Simulation summary

At the DFT-r2SCAN level, Al2CoV (P4/mmm) shows an electric field gradient V_zz at V of 3.72 ×10²¹ V/m², a V-site field-gradient asymmetry parameter of 0.02, a magnitude of e²qQ/h at the V site of 4.67 MHz, a highest NQR transition frequency for V of 1.00 MHz, an electric field gradient V_zz at Co of 3.85 ×10²¹ V/m² and a Co-site field-gradient asymmetry parameter of 0.10.
According to DFT-r2SCAN, Ba9N12Ta2 (P-1) has a hole effective mass at 14° from [10−1] of 6.5 m_e, a hole effective mass at 18° from [1−11] of 13 m_e and a hole effective mass m_h* at 13° from [010] of 21 m_e.
At the r2SCAN+U level, ZnFeF5·2H2O (Imma) shows a Pugh's ductility index (B/G) of 1.97, a v_l of 5.73 km s⁻¹, a transverse elastic wave velocity v_t of 3.15 km s⁻¹, a mean sound speed of 3.52 km s⁻¹, a θ_D of 485 K and a minimal lattice thermal conductivity (k_min) of 1.4 W/m-K.
At the DFT-r2SCAN level, AlGa2Sr2 (C2/m) shows an elastic modulus c11 of 62.5 GPa, an elastic modulus c12 of 33.2 GPa, an elastic modulus c13 of 15.1 GPa, an elastic modulus c22 of 66.9 GPa, an elastic modulus c23 of 28.8 GPa and an elastic modulus c33 of 76.1 GPa.
According to DFT-r2SCAN, LiTl4Y3 (R-3m) has an electric field gradient V_zz at Li of 0.05 ×10²¹ V/m², a Li-site field-gradient asymmetry parameter of 0.00, a magnitude of e²qQ/h at the Li site of 0.051 MHz and a highest NQR transition frequency for Li of 0.025 MHz.
According to DFT-r2SCAN, Al2F2O8P2Sr (P2_12_12_1) has a linear pressure coefficient of E_g of 52.5 meV/GPa, a calculated band gap volume deformation potential of -6.07 eV, a calculated V(∂E_g^dir/∂V) of -6.19 eV and a bulk modulus (K) of 116 GPa.
According to r2SCAN shifted to the HSE06 gap, CuKS3Th (Cmcm) has a lowest photon energy with direct absorption coefficient α_dir ≥ 1 μm⁻¹ of 3.39 eV, a calculated absorption onset relative to the band gap of 0.40 eV, a lowest photon energy with direct absorption coefficient α_dir ≥ 10 μm⁻¹ of 3.87 eV, a direct absorption coefficient at 589 nm of 0.00 per μm and an ideal solar cell efficiency for a 0.5 μm thick absorber with direct absorption only of 1.9 %.
According to DFT-r2SCAN, Al2Ga9Mg (P4/mmm) has a mean atoms-in-molecules (AIM) charge on Mg of 1.57 e, a mean atoms-in-molecules (AIM) charge on Ga of -0.32 e and a mean atoms-in-molecules (AIM) charge on Al of 0.67 e.
According to DFT-r2SCAN, Sc3Ru4Sn (R-3m) (remark: metallic, and in good metals electrons carry most of the heat) has a Pugh's ductility index (B/G) of 2.28, a v_l of 5.60 km s⁻¹, a transverse elastic wave velocity v_t of 2.94 km s⁻¹, a mean sound speed of 3.29 km s⁻¹, a θ_D of 387 K and a minimal lattice thermal conductivity (k_min) of 1.0 W/m-K.
According to DFT-r2SCAN, NiPd3 (I4/mmm) has a reflectance (λ = 450 nm) of 65 %, a reflectance (λ = 550 nm) of 69 %, a reflectance (λ = 633 nm) of 74 % and a reflectance (λ = 650 nm) of 74 %.
At the DFT-HSE06 level, Mg6O8Si (Fm-3m) shows a calculated energy band gap of 6.84 eV.
According to DFT-r2SCAN, Pd7Ag (Fm-3m) has an unscreened Drude plasma frequency ħω_p of 6.31 eV, a position of the lowest plasmon resonance of 7.71 eV, a Q_LSP (−ε′/ε″) at 633 nm of 0.79, a total solar absorptance of an opaque surface of 26 %, a visible transmittance T_vis at a film thickness of 10 nm of 25 % and a mean interband ε″ (800–2500 nm) of 38.